DFT results

| Formula | Space group | System | Functional | Remark | Result |
|---|---|---|---|---|---|
| t-HfO<sub>2</sub> (space group P42/nmc) co-doped with 12.5% Gd and 6.25% Ti on cation sites plus 3.12% compensating V_O per O site | - | fully relaxed Hf<sub>26</sub>Gd<sub>4</sub>Ti<sub>2</sub>O<sub>62</sub> supercell, one special quasi-random structure | r²SCAN+rVV10 | not checked against measurements; the tetragonal cell is distorted, and is tetragonal only on average; nearer to cubic than to tetragonal | B<sub>H</sub> 217 GPa; isotropic aggregate shear modulus, (G<sub>V</sub> + G<sub>R</sub>)/2 89 GPa |
| NiSi2 | Fm-3m | - | RPBE//rev-vdW-DF2 | - | ΔH<sub>f</sub>(298 K), harmonic approximation -0.321 eV per atom |